Simulation summary

A Ga atom (with a share of the trapped electrons; neighbours O at 1.87, 1.91 and 1.92 Å; nearest metal In at 2.67 Å; 1.65 Å from the defect) at an O vacancy (charge 0; the missing O was bonded to 1 In and 1 Ga; nearest metals Ga at 1.6 Å, In at 1.7 Å, Ga at 2.8 Å, Zn at 3.0 Å and Ga at 3.7 Å) in amorphous 1:4:1 indium-gallium-zinc oxide was studied in r2SCAN (remark: not checked against measurements; a learned potential made the glass; with the core hole its sign may differ), where its Ga 1s BE shift (initial state only) vs. mean Ga BE of the defect-free film equals 0.08 eV and its Ga 1s binding energy shift without final-state effects, relative to the same atom in the absence of the defect equals 0.36 eV.

A Ga atom (bonded to 4 O; 3.01 Å from the defect) at an O vacancy holding two H (charge +2; as one H on metal and a hydroxyl; the missing O was bonded to 1 In, 1 Ga and 2 Zn; nearest metals In at 1.8 Å, Zn at 2.0 Å, Zn at 2.2 Å, Ga at 2.4 Å and Zn at 3.6 Å) in amorphous 2:1:1 indium-gallium-zinc oxide was studied in r2SCAN (remark: not checked against measurements; a learned potential made the glass; without the cell's charged background, about 0.2 eV higher per unit of positive charge; with the core hole its sign may differ), where its Ga 1s BE shift (initial state only) vs. mean Ga BE of the defect-free film equals -0.14 eV and its Ga 1s binding energy shift without final-state effects, relative to the same atom in the absence of the defect equals -0.01 eV.

Within r2SCAN, a Ga atom (bonded to 4 O; 3.50 Å from the defect) at an O vacancy (charge +2; the missing O was bonded to 2 In and 1 Zn; nearest metals Zn at 2.0 Å, In at 2.0 Å, In at 2.6 Å, Ga at 3.1 Å and Ga at 3.2 Å) in amorphous InGaZnO4 (cooled at 270 K/ps) (remark: not checked against measurements; a learned potential made the glass; without the cell's charged background, about 0.2 eV higher per unit of positive charge; with the core hole its sign may differ) is found to have a Ga 1s BE shift (initial state only) vs. mean Ga BE of the defect-free film of -0.03 eV and a Ga 1s binding energy shift without final-state effects, relative to the same atom in the absence of the defect of 0.06 eV.

Within r2SCAN, a Ga atom (bonded to 5 O; 1.92 Å from the defect) at an O vacancy (charge +2; the missing O was bonded to 3 Ga; nearest metals Ga at 1.9 Å, Ga at 2.1 Å, Ga at 2.3 Å, Ga at 3.0 Å and Ga at 3.1 Å) in am-Ga$_2$O$_3$ (remark: not checked against measurements; a learned potential made the glass; includes a lasting rearrangement of the glass; without the cell's charged background, about 0.2 eV higher per unit of positive charge; with the core hole its sign may differ) is found to have a Ga 1s BE shift (initial state only) vs. mean Ga BE of the defect-free film of 0.34 eV and a Ga 1s binding energy shift without final-state effects, relative to the same atom in the absence of the defect of -0.14 eV.

A Ga atom (bonded to 4 O; 3.39 Å from the defect) at an O vacancy (charge 0; the missing O was bonded to 2 In and 1 Ga; nearest metals In at 1.7 Å, In at 1.8 Å, Ga at 2.4 Å, In at 3.0 Å and Ga at 3.4 Å) in amorphous In-Ga-Zn oxide (In:Ga:Zn = 3:2:1) was studied in r2SCAN (remark: not checked against measurements; a learned potential made the glass; with the core hole its sign may differ), where its Ga 1s BE shift (initial state only) vs. mean Ga BE of the defect-free film equals 0.12 eV and its Ga 1s binding energy shift without final-state effects, relative to the same atom in the absence of the defect equals -0.03 eV.

A Ga atom (bonded to 4 O; 3.10 Å from the defect) at an O vacancy (charge 0; the missing O was bonded to 2 In and 1 Ga; nearest metals In at 1.7 Å, In at 1.7 Å, Ga at 2.6 Å, Ga at 3.1 Å and Ga at 3.3 Å) in amorphous indium-gallium oxide (2:1 In:Ga) was studied in r2SCAN (remark: not checked against measurements; a learned potential made the glass; it may ionize in a larger cell; with the core hole its sign may differ), where its Ga 1s BE shift (initial state only) vs. mean Ga BE of the defect-free film equals -0.50 eV and its Ga 1s binding energy shift without final-state effects, relative to the same atom in the absence of the defect equals -0.50 eV.

Within r2SCAN, a Ga atom (bonded to 4 O; 3.57 Å from the defect) at interstitial H (charge +1; as a hydroxyl; nearest metals Ga at 2.3 Å, Ga at 2.4 Å, Zn at 2.4 Å, Ga at 2.7 Å and Ga at 2.8 Å) in amorphous Ga-Zn oxide (Ga:Zn = 5:1) (remark: not checked against measurements; a learned potential made the glass; without the cell's charged background, about 0.2 eV higher per unit of positive charge; with the core hole its sign may differ) is found to have a Ga 1s BE shift (initial state only) vs. mean Ga BE of the defect-free film of -0.14 eV and a Ga 1s binding energy shift without final-state effects, relative to the same atom in the absence of the defect of -0.32 eV.

Within r2SCAN, a Ga atom (bonded to 5 O; 3.75 Å from the defect) at an O vacancy (charge +2; the missing O was bonded to 2 In and 1 Ga; nearest metals Ga at 2.1 Å, In at 2.4 Å, In at 2.7 Å, Ga at 3.0 Å and Ga at 3.4 Å) in amorphous indium-gallium oxide (1:2 In:Ga) (remark: not checked against measurements; a learned potential made the glass; without the cell's charged background, about 0.2 eV higher per unit of positive charge; with the core hole its sign may differ) is found to have a Ga 1s BE shift (initial state only) vs. mean Ga BE of the defect-free film of 0.41 eV and a Ga 1s binding energy shift without final-state effects, relative to the same atom in the absence of the defect of 0.40 eV.

A Ga atom (bonded to 4 O; 3.95 Å from the defect) at an O vacancy (charge 0; the missing O was bonded to 2 In and 1 Ga; nearest metals Ga at 1.6 Å, In at 1.7 Å, In at 2.2 Å, Zn at 2.7 Å and Ga at 2.7 Å) in amorphous 1:3:2 indium-gallium-zinc oxide was studied in r2SCAN (remark: not checked against measurements; a learned potential made the glass; with the core hole its sign may differ), where its Ga 1s BE shift (initial state only) vs. mean Ga BE of the defect-free film equals 0.02 eV and its Ga 1s binding energy shift without final-state effects, relative to the same atom in the absence of the defect equals -0.09 eV.

A Ga atom (bonded to 4 O; 3.62 Å from the defect) at interstitial H (charge +1; as a hydroxyl; nearest metals Zn at 2.4 Å, Zn at 2.4 Å, Zn at 2.6 Å, Zn at 2.8 Å and Zn at 2.8 Å) in amorphous gallium-zinc oxide (1:5 Ga:Zn) was studied in r2SCAN (remark: not checked against measurements; a learned potential made the glass; includes a lasting rearrangement of the glass; without the cell's charged background, about 0.2 eV higher per unit of positive charge; with the core hole its sign may differ), where its Ga 1s BE shift (initial state only) vs. mean Ga BE of the defect-free film equals -0.35 eV and its Ga 1s binding energy shift without final-state effects, relative to the same atom in the absence of the defect equals -0.03 eV.

Within r2SCAN, a Ga atom (neighbours O at 1.85, 1.86, 1.87 and 1.90 Å; nearest metal Zn at 3.07 Å) in amorphous 1:1:4 indium-gallium-zinc oxide (defect-free, melt-quenched sample 2) (remark: not checked against measurements; a learned potential made the glass) is found to have a Ga 1s BE shift (initial state only) vs. mean Ga BE of the defect-free film of -0.06 eV.

A Ga atom (with a share of the trapped electrons; neighbours O at 1.84, 1.93 and 1.99 Å; nearest metal Ga at 2.61 Å; 1.45 Å from the defect) at an O vacancy (charge 0; the missing O was bonded to 3 Ga; nearest metals Ga at 1.4 Å, Ga at 1.6 Å, Ga at 2.3 Å, Ga at 3.4 Å and Zn at 3.4 Å) in amorphous gallium-zinc oxide (2:1 Ga:Zn) was studied in r2SCAN (remark: not checked against measurements; a learned potential made the glass; with the core hole its sign may differ), where its Ga 1s BE shift (initial state only) vs. mean Ga BE of the defect-free film equals 0.16 eV and its Ga 1s binding energy shift without final-state effects, relative to the same atom in the absence of the defect equals -0.06 eV.

Within r2SCAN, a Ga atom (bonded to 5 O; 3.52 Å from the defect) at interstitial H (charge +1; as a hydroxyl; nearest metals Ga at 2.4 Å, Ga at 2.5 Å, In at 2.7 Å, Ga at 2.8 Å and Ga at 3.0 Å) in amorphous indium-gallium oxide (1:5 In:Ga) (remark: not checked against measurements; a learned potential made the glass; without the cell's charged background, about 0.2 eV higher per unit of positive charge; with the core hole its sign may differ) is found to have a Ga 1s BE shift (initial state only) vs. mean Ga BE of the defect-free film of -0.27 eV and a Ga 1s binding energy shift without final-state effects, relative to the same atom in the absence of the defect of -0.02 eV.

Within r2SCAN, a Ga atom (bonded to 4 O; to 5 O without the defect; 3.45 Å from the defect) at interstitial H (charge -1; as a hydroxyl; nearest metals Ga at 2.4 Å, Zn at 2.6 Å, Zn at 2.8 Å, In at 2.9 Å and Ga at 3.0 Å) in amorphous 4:2:3 indium-gallium-zinc oxide (remark: not checked against measurements; a learned potential made the glass; metals trap two of the electrons, and in HSE06 such forms are almost never as stable as charge +1; without the cell's charged background, about 0.2 eV higher per unit of positive charge; with the core hole its sign may differ) is found to have a Ga 1s BE shift (initial state only) vs. mean Ga BE of the defect-free film of 0.06 eV and a Ga 1s binding energy shift without final-state effects, relative to the same atom in the absence of the defect of 0.06 eV.

A Ga atom (neighbours O at 1.79, 1.83, 1.92, 1.99 and 2.12 Å; nearest metal Ga at 2.88 Å; 2.44 Å from the defect) at interstitial H (charge +1; as a hydroxyl; nearest metals Ga at 2.4 Å, In at 2.6 Å, Ga at 2.9 Å, In at 3.0 Å and In at 3.2 Å) in amorphous indium-gallium oxide (1:1 In:Ga) was studied in r2SCAN (remark: not checked against measurements; a learned potential made the glass; without the cell's charged background, about 0.2 eV higher per unit of positive charge; with the core hole its sign may differ), where its Ga 1s BE shift (initial state only) vs. mean Ga BE of the defect-free film equals 0.10 eV and its Ga 1s binding energy shift without final-state effects, relative to the same atom in the absence of the defect equals 0.51 eV.

Within r2SCAN, a Ga atom (bonded to 5 O; 3.82 Å from the defect) at an O vacancy holding two H (charge 0; as two H on metals; the missing O was bonded to 1 In, 2 Ga and 1 Zn; nearest metals Ga at 1.8 Å, Ga at 2.1 Å, In at 2.1 Å, Zn at 2.6 Å and Zn at 3.6 Å) in amorphous In-Ga-Zn oxide (In:Ga:Zn = 1:2:1) (remark: not checked against measurements; a learned potential made the glass; with the core hole its sign may differ) is found to have a Ga 1s BE shift (initial state only) vs. mean Ga BE of the defect-free film of -0.34 eV and a Ga 1s binding energy shift without final-state effects, relative to the same atom in the absence of the defect of -0.13 eV.

Within r2SCAN, a Ga atom (bonded to 4 O; 2.43 Å from the defect) at interstitial H (charge +1; as a hydroxyl; nearest metals Ga at 2.4 Å, Ga at 2.6 Å, Zn at 2.6 Å, Zn at 2.6 Å and Zn at 2.6 Å) in amorphous gallium-zinc oxide (1:1 Ga:Zn) (remark: not checked against measurements; a learned potential made the glass; includes a lasting rearrangement of the glass; without the cell's charged background, about 0.2 eV higher per unit of positive charge; with the core hole its sign may differ) is found to have a Ga 1s BE shift (initial state only) vs. mean Ga BE of the defect-free film of -0.31 eV and a Ga 1s binding energy shift without final-state effects, relative to the same atom in the absence of the defect of 0.08 eV.

Within r2SCAN, a Ga atom (bonded to 4 O; 3.99 Å from the defect) at interstitial H (charge -1; as H on metal; nearest metals Ga at 1.6 Å, In at 2.4 Å, Zn at 2.9 Å, Ga at 2.9 Å and Ga at 3.0 Å) in amorphous In-Ga-Zn oxide (In:Ga:Zn = 1:3:6) (remark: not checked against measurements; a learned potential made the glass; usually not the lowest form at this charge; without the cell's charged background, about 0.2 eV higher per unit of positive charge; with the core hole its sign may differ) is found to have a Ga 1s BE shift (initial state only) vs. mean Ga BE of the defect-free film of -0.45 eV and a Ga 1s binding energy shift without final-state effects, relative to the same atom in the absence of the defect of 0.04 eV.

A Ga atom (bonded to 4 O; 3.93 Å from the defect) at an O vacancy holding one H (charge -1; as H on metal; the missing O was bonded to 1 In and 2 Zn; nearest metals Zn at 1.9 Å, Zn at 2.3 Å, Zn at 2.9 Å, In at 2.9 Å and Zn at 3.3 Å) in amorphous In-Ga-Zn oxide (In:Ga:Zn = 1:1:2) was studied in r2SCAN (remark: not checked against measurements; a learned potential made the glass; it may ionize in a larger cell; metals trap two of the electrons, and in HSE06 such forms are almost never as stable as charge +1; includes a lasting rearrangement of the glass; without the cell's charged background, about 0.2 eV higher per unit of positive charge; with the core hole its sign may differ), where its Ga 1s BE shift (initial state only) vs. mean Ga BE of the defect-free film equals 0.30 eV and its Ga 1s binding energy shift without final-state effects, relative to the same atom in the absence of the defect equals 0.26 eV.